DFT results

* Bi2Sb2Se3Te3, neutral Te_Se defect (next to 1 Bi and 2 Sb) in a sheet, simulation box of 20 atoms: HSE06@PBE (remark: doubtful) ionization potential (IP) 5.70 eV
* Ba2AlTaO6 (P4/mmm, No. 123), Zn_Al defect, sublattice concentration 1/4: r2SCAN+D3(BJ) (remark: doubtful) calculated largest Eg near the Fermi energy 1.338 eV
* Ga4AlAs5 (Cm), (010) surface, 8.2 Å film: AM05 (remark: doubtful: it includes the strain energy of another functional's geometry) surface energy 0.65 J m-2
* rock-salt PbSe (Fm-3m), (001) surface, 9.4 Å film: GGA-PBE E_vac − E_CBM 3.72 eV; vs experimental value: PbSe (Fm-3m): electron affinity 4.2 eV
* MgZnO2 (I41/amd), (001) surface, 4.3 Å film: LDA ionization potential (IP) 4.95 eV
* WS3 (Imma, No. 74), neutral Li_i defect, S-rich case, periodic cell with 32 atoms: GGA-PBE (remark: doubtful: it includes the strain energy of another functional's geometry) defect formation enthalpy ΔHf -1.65 eV
* Pd4Te3SeS4 (P1, No. 1): rSCAN (remark: doubtful: it includes the strain energy of another functional's geometry) heat of formation -0.30 eV per atom
* ZrCuSiAs (P4/nmm), neutral Si vacancy, 32-atom cell, from the pure elements: MACE-MPA-0 (machine-learned potential) defect formation enthalpy ΔHf 2.22 eV
* Cd3Se2Te (P3m1, No. 156), neutral V_Cd defect (site 4 of 6), 36-atom supercell, referenced to the pure elements: MACE-MPA-0 (machine-learned potential) defect formation enthalpy ΔHf 2.15 eV
* CsKSiF6 (F-43m, No. 216): LDA S-wave velocity of the polycrystalline material 1.468 km s⁻¹, Debye temperature from elastic constants 195.0 K
* GeSi3 (100) surface (C2/m, No. 12), film thickness: 6.3 Å, termination: H: GGA-PBEsol calculated band-gap energy 1.27 eV
* rocksalt RbCl: HSE calculated Eg (direct) 6.269 eV; vs experimental value: band gap 8.2 eV (rocksalt, 80 K, direct, Γ15(3/2)-Γ1 interband threshold, optical absorption)
* MgCdZnO3 (11-20) surface (P3m1, No. 156), 6.7 Å thin film: GGA-PBE ionization potential (IP) 5.56 eV
* CuAl (11-20) surface (R-3m, No. 166), 4.1 Å thin film: r²SCAN DOS within ~0.2 eV of EF 0.592 states/eV per atom
* TaNb2WO8 (P-1, No. 2): PET-OMAD-S (machine-learned potential) (remark: doubtful: the cell and its end members may not have kept one structure) alloy formation enthalpy from the C2/m parent compounds Nb3WO8 and Ta3WO8 -2.158 meV atom⁻¹
* wurtzite CdS (10-10) surface (P63mc, No. 186), 10.7 Å thin film: r2SCAN+rVV10 ionization potential (IP) 6.21 eV; vs experimental value: CdS (P63mc): ionisation energy 7.21 eV
* GaAl3O6 (R3, No. 146), Ge_Al defect (site 2 of 3), sublattice concentration 1/12: LDA M_tot per cell 0.926 μ_B, max. atomic spin moment ms 0.242 μ_B
* Nb6AlIn (Pm-3, No. 200), neutral Nb_In defect, simulation box of 32 atoms: GGA-PBEsol DOS within ~0.4 eV of EF 1.176 states/eV per atom
* Cd3SeTe2 (P3m1), Bi substituting for Te (site 3 of 4), 1 in 12: GGA-PBEsol a-axis lattice constant 4.485 Å, lattice constant c 22.23 Å, doped-site bond distance d_avg, averaged over the 4 nearest neighbours 2.824 Å, volume change per atom 0.290 %
* beta-LiGaO2 (100) surface, 8.1 Å thin film: GGA-PBEsol surface energy 1.36 J m-2
* C11b Ti2Pd (100) surface, 7.7 Å thin film: PET-OMat-S (machine-learned potential) surface energy 2.03 J m-2
* L10 NiZn (110) surface (P4/mmm, No. 123), 11.5 Å thin film: PBE+D2 calculated band-gap energy 0.00 eV
* CdInAlO4 (R3m, No. 160), neutral V_O defect (site 3 of 4), simulation box of 28 atoms: GGA-PBE mean outward relaxation of the nearest neighbours around the defect 0.194 Å, maximum change in position of a host atom 0.276 Å
* Sb2SeTe2 (R3m, No. 160), 2D sheet, layer count 3: HSEsol (remark: doubtful) ionization potential (IP) 4.39 eV